First-principles data

PtAl2 (Fm-3m), I migration by the interstitial mechanism, at rest I takes a site of Pt and pushes that atom out, at the highest saddle for diffusion in three dimensions, I next to 4 Pt and 4 Al, host Al displaced off the lattice sites
functional: r²SCAN
lower I vibrational frequency ħω normal to the jump path in a rigid host lattice: 8 meV
higher vibrational energy ħω of I perpendicular to the migration path (host atoms fixed): 22 meV